Simulation summary

ordered BaSn<sub>0.5</sub>Ge<sub>0.5</sub> (Amm2), (010) surface, 10.3 Å slab by HSE06 hybrid DFT (remark: doubtful: it includes the strain energy of another functional's geometry) -> surface formation energy 0.74 J/m^2
monoclinic HfO2 (P21/c), (110) surface, 7.2 Å film by DFT-LDA (remark: doubtful: it includes the strain energy of another functional's geometry) -> surface formation energy 1.63 J/m^2
S2 Sn1 Zn1, In at the Zn position in a sheet, substituted fraction x = 1/8 by GGA-PBEsol -> ΔE<sub>sub</sub> 1.04 eV
ordered Cu<sub>2</sub>GeSTe<sub>0.5</sub>Se<sub>1.5</sub> (P1) by GGA-PBEsol -> formation enthalpy -0.23 eV/atom
B2 Cr1 Mg2 Rh5 (P4/mbm), Ga at the B position, substituted fraction x = 1/8 by MACE-MPA-0 (machine-learned potential) (remark: not the ground state) -> ΔE<sub>sub</sub> 1.23 eV
Co2 Si2 Zr1 (I4/mmm), Ag at the Zr position, substituted fraction x = 1/5 by DFT-LDA -> D(E) averaged from about 0.4 eV below to about 0.4 eV above E<sub>F</sub> 0.565 states/eV per atom
ScCoTiSi2 (C2/m), neutral Si vacancy (3-fold site), 30-atom cell by PBEsol+DMFT -> maximum long-time d-shell magnetic moment in the paramagnetic phase 0.195 Bohr magnetons, maximum equal-time d-shell moment 1.646 Bohr magnetons
Al5 Ni1 Pt3 (P3m1), (11-20) surface, 8.3 Å slab by HSE06 hybrid DFT (remark: doubtful: it includes the strain energy of another functional's geometry) -> surface formation energy 1.37 J/m^2
ordered TaWS<sub>3.5</sub>Te<sub>0.5</sub> (P3m1), Al at the W position (next to 3 S and 3 Te), substituted fraction x = 1/8 by SOGGA11 (remark: doubtful: the cells may differ in a second way, such as a distortion that only some of them made, so their differences needn't come from the stated change) -> D(E) averaged from about 0.4 eV below to about 0.4 eV above E<sub>F</sub> 0.414 states/eV per atom
ordered Sr<sub>0.5</sub>Ca<sub>0.5</sub>ZnSi (P-3m1), (11-20) surface, 6.3 Å slab by HISS (remark: doubtful: it includes the strain energy of another functional's geometry) -> surface formation energy 1.20 J/m^2
Al3 Ga2 Mg3 Pd1 (P31m), neutral Mg monovacancy, 27 atoms per supercell by WC -> D(E) averaged from about 0.4 eV below to about 0.4 eV above E<sub>F</sub> 0.371 states/eV per atom
Cu2HfS3 (C2/m) by GGA-PBEsol -> elastic Debye temperature θ<sub>D</sub> 261.4 K